First-principles data

Task: estimate the DFT (PBEsol) result for the band of the C-C stretch of CH bonded to two C (mixed with the bend of CH bonded to two C; the 3rd highest in wavenumber of 4 such; one mode per cell) at the reacting site after the step O-H* + SiPh(OMe)3 → O-SiPh(OMe)2* + MeOH on a-SiO2 with 4.1 surface OH sites per nm² (1.5 nm² cell) (remark: one small patch, and a learned potential made the glass; the product may have lower forms).
Answer: ⟨d⟩ of the stretching bonds 1.402 angstrom